DFT results

LDA gives MoPt2Au (P4/mmm) (on the lattice of MoPt2Cu) a density of states within about 0.2 eV of the Fermi level of 0.485 states/eV per atom and a mean Fermi velocity of 5.581 10⁵ m/s.
HSEsol gives WPt3In2 (P4/mmm, No. 123) a density of states within about 0.2 eV of the Fermi level of 0.438 states/eV per atom.
HSE06 predicts that Hf4AgZn (P4/mmm, No. 123) has a density of states within about 0.2 eV of the Fermi level of 0.388 states/eV per atom.
HSE06 gives TiNb3C3 (R3m, No. 160) a density of states within about 0.2 eV of the Fermi level of 0.468 states/eV per atom.
LDA predicts that Pd3Zn2Al (Cmmm, No. 65) has a density of states within about 0.2 eV of the Fermi level of 0.384 states/eV per atom.
PBEsol predicts that BaCuZnIn (R3m, No. 160) has a density of states within about 0.2 eV of the Fermi level of 0.689 states/eV per atom, a mean Fermi velocity of 4.209 10⁵ m/s, a shear modulus (Hill average) of 19.22 GPa, a Young's modulus (Hill average) of 50.44 GPa, an elastic constant C11 of 87.78 GPa and an elastic constant C12 of 31.96 GPa.
SOGGA predicts that ZnRuGa (Pmmm) has a density of states within about 0.2 eV of the Fermi level of 0.495 states/eV per atom, a mean Fermi velocity of 5.815 10⁵ m/s, a shear modulus (Hill average) of 64.29 GPa, a Young's modulus (Hill average) of 167.6 GPa, a Drude plasma energy (mean over directions) of 5.911 eV and a resistivity times mean free path, ρλ (mean over directions) of 10.47 10⁻¹⁶ Ω m².
r2SCAN+rVV10 predicts that Nb4Mn (I4/m, No. 87) (+2% biaxial strain in the (001) plane) has a density of states within about 0.2 eV of the Fermi level of 0.859 states/eV per atom, an energy relative to the unstrained cell of 10.77 meV/atom and a mean in-plane stress, positive in tension of 5.075 GPa.
HSE06 gives BaZnGa2Al (I-4m2) a density of states within about 0.2 eV of the Fermi level of 0.275 states/eV per atom.
LDA predicts that RuCo2Ag (P3m1, No. 156) has a density of states within about 0.2 eV of the Fermi level of 0.975 states/eV per atom, a mean Fermi velocity of 3.112 10⁵ m/s, a spin polarisation near the Fermi level of -6.18 % and a largest spin moment on one atom of 1.744 μB.
r2SCAN+SOC predicts that Mo3PtGeSi3 (P4mm, No. 99) has a density of states within about 0.2 eV of the Fermi level of 0.677 states/eV per atom.
HISS predicts that hexagonal FeGe (-1.5% biaxial strain in the (10-10) plane) has a density of states within about 0.2 eV of the Fermi level of 0.243 states/eV per atom, a spin polarisation near the Fermi level of 4.55 % and a largest spin moment on one atom of 2.924 μB. Experiment gives unstrained FeGe (hexagonal, P6/mmm) an ordered moment of 1.67 μB (for Fe, 4.2 K).
PBEsol predicts that B19 VPt has a density of states within about 0.2 eV of the Fermi level of 0.945 states/eV per atom, a mean Fermi velocity of 3.324 10⁵ m/s, a Drude plasma energy (mean over directions) of 5.143 eV and a resistivity times mean free path, ρλ (mean over directions) of 7.755 10⁻¹⁶ Ω m².
HSE06 predicts that Hf6NiGa2 (P-62m) has a density of states within about 0.2 eV of the Fermi level of 0.650 states/eV per atom, a shear modulus (Hill average) of 79.75 GPa, a Young's modulus (Hill average) of 198.3 GPa, an elastic constant C11 of 227.6 GPa, an elastic constant C12 of 87.25 GPa and an elastic constant C13 of 76.98 GPa.
AM05 gives Sc2RuMg (P4/mmm, No. 123) (at 1.5 GPa) a density of states within about 0.2 eV of the Fermi level of 0.547 states/eV per atom and a mean Fermi velocity of 3.294 10⁵ m/s.
vdW-DF2 gives HfAu2Al (P63/mmc) a density of states within about 0.2 eV of the Fermi level of 0.603 states/eV per atom.
OFR2 gives Pd5Sn (C2/m, No. 12) (+1.5% biaxial strain in the (010) plane) a density of states within about 0.2 eV of the Fermi level of 0.733 states/eV per atom.
HSE12+SOC gives NiSi2 (Fm-3m, No. 225) a density of states within about 0.2 eV of the Fermi level of 0.217 states/eV per atom and a mean Fermi velocity of 7.941 10⁵ m/s.
WC gives beta-SrSi2 a density of states within about 0.2 eV of the Fermi level of 0.306 states/eV per atom.
HSEsol predicts that TaRu3Si2 (P4/mmm) has a density of states within about 0.2 eV of the Fermi level of 0.406 states/eV per atom.
r2SCAN predicts that ZrNiAgAl (P-3m1) has a density of states within about 0.2 eV of the Fermi level of 0.451 states/eV per atom.
PBEsol gives Y3AlN (Pm-3m, No. 221) a density of states within about 0.2 eV of the Fermi level of 0.385 states/eV per atom, a shear modulus (Hill average) of 71.39 GPa, a Young's modulus (Hill average) of 171.3 GPa, an elastic constant C11 of 199.6 GPa, an elastic constant C12 of 42.75 GPa and an elastic constant C44 of 67.05 GPa.
PBEsol predicts that ZrIr2 (Cmmm) has a density of states within about 0.2 eV of the Fermi level of 0.600 states/eV per atom.
LDA (VWN) predicts that Ti2GeSi3 (Pmm2, No. 25) has a density of states within about 0.2 eV of the Fermi level of 0.498 states/eV per atom.